First-principles data

We ran HSE06@PBE on orthorhombic HgPNI$_{2}$ (space group Amm2) (at a pressure of 4 GPa) and found that its calculated band gap is 1.41 eV.

We ran EAM (force field) on orthorhombic TiWAl$_{2}$ (space group Pmmm) and found that its isotropic shear modulus μ (Hill approximation) is 21.15 GPa, its VRH Young's modulus is 59.82 GPa, its Poisson's ratio (Hill) is 0.414, its longitudinal wave velocity of the polycrystalline aggregate is 4.606 km/s, its aggregate shear-wave velocity V$_{S}$ is 1.762 km/s and its Debye temperature from elastic constants is 229.6 K.

When trigonal ordered W$_{0.5}$Mo$_{0.5}$Al$_{5}$ (space group P312) is calculated with r2SCAN meta-GGA (remark: doubtful: it includes the strain energy of another functional's geometry), the formation energy is -0.23 eV/atom.

We ran PET-OMat-S (machine-learned potential) on trigonal Cd$_{5}$ZnS$_{2}$Se$_{4}$ (space group P3m1) and found that its C$_{44}$ is 15.49 GPa, its Poisson's ratio (Hill) is 0.341, its longitudinal wave velocity of the polycrystalline aggregate is 3.766 km/s, its aggregate shear-wave velocity V$_{S}$ is 1.852 km/s and its Debye temperature from elastic constants is 204.9 K.

When AgInV2O6 (space group P4/mmm) is calculated with rSCAN (remark: doubtful), the magnetization M is 0.14 μB per atom.

When cubic RbBiO$_{3}$ (space group Pm-3m) is calculated with DFT-LDA, the bulk modulus B is 94 GPa.

When CO2 (space group P3121) (at 4 GPa) is calculated with PBE0@PBE, the calculated E$_{g}$^dir is 9.671 eV.

When monoclinic Na$_{6}$LiCuS$_{4}$ (space group C2/m) is calculated with PBE0, the calculated E$_{g}$^dir is 4.474 eV.

When hexagonal Al$_{4}$AsPS$_{3}$ (space group P-6m2) is calculated with GGA-PBE, the electronic DOS in a window of about ±0.2 eV centered on the Fermi energy is 0.165 states/eV per atom.

When cubic Pb$_{2}$FeNbO$_{6}$ (space group Fm-3m) (spin-paired calculation) is calculated with GGA-PBE, the average volume per atom is 12.4 A^3/atom.

We ran SevenNet-l3i5 (machine-learned potential) on InGaScAlSe6 (space group R3) and found that its C$_{44}$ is 14.08 GPa, its Poisson's ratio (Hill) is 0.368, its longitudinal wave velocity of the polycrystalline aggregate is 4.039 km/s, its aggregate shear-wave velocity V$_{S}$ is 1.845 km/s and its Debye temperature from elastic constants is 215.6 K.

When monoclinic MgCdZn$_{4}$O$_{6}$ (space group P2/m) ((001) biaxial strain, ε = +1.6%) is calculated with MACE-MPA-0 (machine-learned potential), the strain energy per atom is 4.562 meV/atom and the average in-plane stress (tensile positive) is 4.143 GPa.

When Ga3AlP3Sb (space group P3m1) (on the lattice of Ga3AlAs3Sb) is calculated with MACE-MPA-0 (machine-learned potential), the bulk modulus B is 44 GPa.

We ran MACE-MPA-0 (machine-learned potential) on cubic Mn$_{3}$InC (space group Pm-3m) and found that its formation energy is -0.05 eV/atom.

We ran r²SCAN+rVV10 on gamma′-TaCo$_{3}$ ((110) biaxial strain, ε = +0.75%) and found that its electronic DOS in a window of about ±0.2 eV centered on the Fermi energy is 0.710 states/eV per atom and its ⟨v$_{F}$⟩ is 3.002 10⁵ m/s.

We ran LAK on monoclinic YInGaN$_{3}$ (space group C2/m) (at a pressure of 3 GPa) and found that its electron effective mass is 0.17 m₀.

When tetragonal FeAuGa$_{2}$ (space group P4/mmm) is calculated with GGA-PBE, the lowest Γ-point phonon frequency excluding acoustic modes (imaginary reported as negative) is -25.89 1/cm.

When orthorhombic Ag$_{5}$CuSn$_{2}$ (space group Pmm2) is calculated with GGA-PBEsol, the average volume per atom is 17.5 A^3/atom.

When t-zirconium(IV) oxide (under biaxial strain of +2% in the (110) plane, other dimensions fixed) is calculated with GGA-PBEsol, the static k value is 110.5. As measured, unstrained ZrO2 (tetragonal, P42/nmc) has a static permittivity of 26 (ceramic, 298 K, at 100 kHz).

We ran SevenNet-l3i5 (machine-learned potential) on orthorhombic Sc$_{6}$GaN$_{7}$ (space group Immm) ((001) biaxial strain, ε = -1%) and found that its strain energy per atom is 3.033 meV/atom and its average in-plane stress (tensile positive) is -4.348 GPa.

We ran GGA-PBE on tetragonal Sr$_{2}$ScTaO$_{6}$ (space group P4/mmm) (remark: doubtful) and found that its electron effective mass is 0.45 m₀.

When rhombohedral zinc metasilicate (space group R32) (uniaxial strain ∥ [0001]: -2%) is calculated with rigid-ion Morse (force field), the strain energy per atom is 4.823 meV/atom and the uniaxial normal stress (compression negative) is -8.628 GPa.

We ran rev-vdW-DF2 on monoclinic CuGeO$_{2}$ (space group Cm) and found that its magnetization M is 0.10 μB per atom.

When orthorhombic RhCu (space group Pmma) (uniaxial strain ∥ [010]: -2.4%) is calculated with MACE-MPA-0 (machine-learned potential), the strain energy per atom is 4.251 meV/atom and the uniaxial normal stress (compression negative) is -4.490 GPa.